zinc-blende GaAs (F4̄3m, No. 216), Ir interstitial, charge +2, spin 1/2, about Cs symmetry; PBEsol on HSE06 geometries; net spin on all the As atoms 0.42 electrons; net spin on all the Ga atoms 0.21 electrons; net spin on all the Ir atoms 0.37 electrons
monoclinic HfO₂ (P2₁/c, No. 14), La-Nb pair (La_Hf–Nb_Hf), charge 0, atom: O with 1 Nb at 1.95 Å and 2 Hf at 2.13 to 2.18 Å, 1.9 Å from the defect; HSE06 ΔSCF on r2SCAN geometries (remark: such values missed their lab check); core-level O 1s binding-energy shift (relative to the same site in the perfect crystal) 0.44 eV; core-level O 1s binding-energy shift (relative to the mean over O's sites in the perfect crystal) 0.18 eV
Hf₀.₅Zr₀.₅O₂:Sn (Pca2₁, Sn on 6.25% of cation sites), (111) film at +2% biaxial strain, one quasi-random Hf15Zr15Sn2O64 cell, single domain, axis 1 the long one and 3 along the polarization as counted from fluorite; r2SCAN+rVV10 (remark: not checked against measurements); elastic constant C44 86 GPa; elastic constant C55 63 GPa; elastic constant C66 110 GPa
reaction Ru(cymene)(chd)* + O* → Ru(chd)* + cyclo[C(CH(CH3)2)CHCHC(CH3)(O)CHCH]* on Ru(10-11), chd: 1,3-cyclohexadiene, cymene: p-cymene; rev-vdW-DF2 (remark: this method missed its lab check; the path may rise further; only an estimate, as no saddle converged); activation barrier from the separately adsorbed reactants 1.68 eV
amorphous SiO₂ with a surface OH density of 4.1 nm⁻², C atom (in C4H10AlO; bonded to 3 H and C; one of 2 alike) of the adsorbed product of the step O-H* + AlMe2(OiPr) → O-AlMe(OiPr)* + CH4, coverage 0.69 per nm²; PBEsol ΔSCF on r2SCAN+rVV10 geometries (remark: its lab check passed, but had no case like this; one small patch, and a learned potential made the glass; the surface is metastable, as it has a lower form; the product may have lower forms); core-level C 1s binding energy (from the vacuum level of the adsorbate-free surface, calibrated to one measured line) 290.11 eV
CdF₂(111) slab, reaction Cd(acac)* + F* → Cd vacancy + CdF(acac)(g) at a top Cd atom (originally bonded to 7 F), 1.50 nm² cell; RPBE//r2SCAN+rVV10 (remark: not checked against measurements); desorption energy of the etch product 1.08 eV
solid Zn3(C5H12N3)3(Et)3 (C5H12N3 has SMILES CN(C)C(=[N-])N(C)C), molecular crystal, space group P-1, 2 formula units per primitive cell; rev-vdW-DF2; mean Zn-N bond length 1.993 Å; mean Zn-C bond length 1.985 Å; shortest intermolecular H-H contact 2.14 Å; shortest intermolecular C-H contact 2.73 Å; shortest intermolecular C-C contact 3.32 Å; shortest intermolecular Zn-C contact 3.78 Å
Mn-doped Σ13 (510)[001] symmetric tilt grain boundary of bcc Mo, substituting for Mo, 1.32 solute atoms per nm²; r2SCAN + Landauer transport (remark: this method missed its lab check on pure metals' clean boundaries; the functionals differ widely on the added resistance; what a magnetic solute adds depends strongly on the functional; the functionals differ on the solute's moment; may not be converged); specific resistance of one spin channel alone (spin up) 1.27 fΩ m²; specific resistance of one spin channel alone (spin down) 1.25 fΩ m²
CH₃NCH₂* on Si-terminated Mo₅Si₃(110); detailed balance with unit sticking on RPBE//rev-vdW-DF2 (remark: the same calculation in rev-vdW-DF2 missed its lab check on binding energies); log10 of the desorption rate constant in s⁻¹ (200 °C) 6.8; log10 of the desorption rate constant in s⁻¹ (300 °C) 8.8; log10 of the desorption rate constant in s⁻¹ (400 °C) 10.2
hydroxylated anatase TiO2(001), with 4.7 terminal OH per nm², C atom (bonded to 3 H and C; C-C 1.48 Å) of intact adsorbed acetylacetone (enol), coverage 0.78 per nm²; r2SCAN ΔSCF on r2SCAN+rVV10 geometries (remark: not checked against measurements; the real surface's full reconstruction is left out); core-level C 1s binding-energy shift (relative to C bonded to 3 H and C in gaseous Hacac, 1.49 Å from its heavy neighbour) -0.03 eV; initial-state part of the C 1s shift (relative to C bonded to 3 H and C in gaseous Hacac, 1.49 Å from its heavy neighbour) 0.97 eV; final-state (screening) part of the C 1s shift (relative to C bonded to 3 H and C in gaseous Hacac, 1.49 Å from its heavy neighbour) -1.00 eV
ordered Hf₀.₅Zr₀.₅O₂ (Pc, No. 7), F-W pair (F_O–W_Hf), polar orthorhombic phase, Hf and Zr in alternate (001) planes, charge 0, spin 3/2, on the O site with 2 Hf and 1 Zr at a mean 2.11 Å, about C1 symmetry, nucleus: O with 2 Zr at 2.01 to 2.14 Å and 1 W at 2.06 Å, 2.06 Å from the atom with the most spin; HSE06 (remark: the sign means little, as η is near 1); quadrupole coupling eQVzz/h of ¹⁷O -2.13 MHz; field-gradient asymmetry η 1
BiSbTe3 (P2/m), Be on Sb's site, an ordered alloy; DD-RSH-CAM; distance from the Be atom to its nearest neighbour, Te (charge -1) 2.39 Å; displacement of the Be atom from the lattice site (charge -1) 1.15 Å